Simulation summary

Q: What does MACE-MPA-0 (machine-learned potential) give for trigonal ZnSiN2 (P3m1) (+0.75% uniaxial strain along [11-20])?
A: The volume is 10.9 Å³/atom.

Q: What does PET-MAD-S 1.6 (machine-learned potential) give for tetragonal ScTaTi2P2 (I4mm)?
A: The volume is 15.5 Å³/atom.

Task: estimate the DFT (r2SCAN) result for hexagonal Y3Pt2NiGa3 (P-62m).
Answer: density 8.996 g/cm³, mean distance to the nearest neighbour 2.723 Å, lattice constant a 7.224 Å, lattice constant c 3.777 Å and mean distance from the Y site to its 13 nearest neighbours 3.167 Å

Task: estimate the r2SCAN+SOC result for orthorhombic LaYPtPd (Amm2).
Answer: energy of formation -1.08 eV/atom

Q: What does B3LYP give for rhombohedral CsK2Cu3As2 (R-3m) (at 8 GPa)?
A: The computed band gap is 2.09 eV.

Q: What does DFT (LDA) give for orthorhombic Na2HgBr4 (Cmmm)?
A: The computed band gap is 1.73 eV.

Task: estimate the DFT (PBEsol) result for tetragonal LuYInGa (P4mm).
Answer: energy of formation -0.54 eV/atom

Q: What does DFT (LDA) give for HfPdZn2 (F-43m)?
A: The bulk modulus is 157 GPa.

Task: estimate the MACE-MPA-0 (machine-learned potential) result for monoclinic W2NbMo5 (C2/m) (remark: without LO-TO splitting).
Answer: top optical phonon 256 cm-1

Q: What does DFT (r2SCAN) give for orthorhombic PdNi3Si4 (Amm2) (+2% biaxial strain in the (100) plane, other dimensions held)?
A: The electron-phonon coupling constant λ is 0.306 and the electrons' mean free path at 300 K is 10.55 nm.

Task: estimate the PET-OMat-S (machine-learned potential) result for tetragonal Sc4IrZn3 (P4/mmm).
Answer: bulk modulus 88 GPa

Task: estimate the DFT (PBEsol) result for orthorhombic Sn2Si2Ge3C (Cmm2).
Answer: energy of formation 0.32 eV/atom

Task: estimate the hybrid DFT (HSE06) result for MoPt2-type CrNi2 (Immm).
Answer: density of states within about 0.2 eV of the Fermi level 0.538 states/eV per atom and mean Fermi velocity 4.721 10⁵ m/s

Q: What does GFN1-xTB (tight binding) give for rhombohedral InGaN2 (R3m)?
A: The volume is 14.9 Å³/atom.

Q: What does DFT (PBEsol) give for monoclinic Cs2KLa3TeSe5 (Cm)?
A: The shear modulus (Hill average) is 17.57 GPa, the Young's modulus (Hill average) is 44.59 GPa, the highest zone-centre vibration of the computed cell is 159.6 cm⁻¹, the energy of mixing from Cs2KLa3Te6 and Cs2KLa3Se6 in the C2/m structure is 4.572 meV/atom, the Poisson's ratio (Hill average) is 0.269 and the longitudinal speed of sound in a polycrystal is 3.366 km/s.

Task: estimate the hybrid DFT (HSE06) result for monoclinic CoAlSi (P2_1/m) (at 9 GPa) (remark: without LO-TO splitting).
Answer: top optical phonon 500 cm-1

Task: estimate the DFT (LDA) result for K3GeSe3 (C2/m) (-1.2% biaxial strain in the (010) plane).
Answer: volume 28.6 Å³/atom

Task: estimate the HSE06@PBE result for rhombohedral RbYO2 (R-3m) (on the lattice of RbLaO2).
Answer: computed smallest direct gap 4.646 eV

Q: What does DFT (PBEsol) give for rhombohedral Ga5P2As2Sb (R3m)?
A: The volume is 22.7 Å³/atom.

Task: estimate the r2SCAN+D4 result for orthorhombic perovskite BiInO3 (Pna2_1) (remark: without LO-TO splitting).
Answer: top optical phonon 601 cm-1

Task: estimate the PET-OMAD-S (machine-learned potential) result for InGa5BSb7 (R3m).
Answer: elastic constant C44 21.27 GPa, Poisson's ratio (Hill average) 0.289, Vickers hardness (empirical estimate) 3.744 GPa, longitudinal speed of sound in a polycrystal 3.838 km/s, transverse speed of sound in a polycrystal 2.089 km/s and elastic Debye temperature 229.3 K

Task: estimate the r2SCAN+rVV10 result for monoclinic Sr2SiO4 (P2_1/m).
Answer: volume 14.5 Å³/atom

Q: What does DFT (LDA) give for tetragonal HgPbSe2 (P-4m2) (+3% biaxial strain in the (110) plane, other dimensions held)?
A: The energy relative to the unstrained cell is 16.32 meV/atom and the mean in-plane stress, positive in tension is 2.531 GPa.

Q: What does PET-MAD-S 1.6 (machine-learned potential) give for zinc-blende ZnS (F-43m) (+1.6% biaxial strain in the (110) plane, other dimensions held)?
A: The lowest optical phonon at the zone centre (negative if imaginary) is 260.4 cm⁻¹.

Q: What does DFT (PBEsol) give for BaPtSn2 (R-3m)?
A: The bulk modulus is 61 GPa.

Q: What does MS-B86bl give for tetragonal TaW2Mo3 (P4/mmm)?
A: The volume is 15.9 Å³/atom.

Task: estimate the MACE-MPA-0 (machine-learned potential) result for gamma-Si3N4 (Fd-3m) (+2% biaxial strain in the (111) plane).
Answer: energy relative to the unstrained cell 17.79 meV/atom and mean in-plane stress, positive in tension 16.09 GPa

Task: estimate the DFT (r2SCAN) result for orthorhombic La2In3AgS8 (Imm2).
Answer: mean electron mass 0.17 m_e

Task: estimate the DFT (r2SCAN) result for monoclinic NaNb3O8 (C2/c).
Answer: energy of formation -2.85 eV/atom

Task: estimate the rev-vdW-DF2 result for orthorhombic Ta4Pd5Pt (Cmmm).
Answer: density of states within about 0.2 eV of the Fermi level 0.672 states/eV per atom

Q: What does SCAN give for orthorhombic Ca2AlSi (Amm2) (on the lattice of Ca2GaSi)?
A: The density of states within about 0.2 eV of the Fermi level is 0.293 states/eV per atom and the mean Fermi velocity is 4.450 10⁵ m/s.

Task: estimate the PET-OMat-S (machine-learned potential) result for monoclinic HfMnAu4 (C2/m) (+3% shear strain between [010] and [100]) (remark: without LO-TO splitting).
Answer: top optical phonon 181 cm-1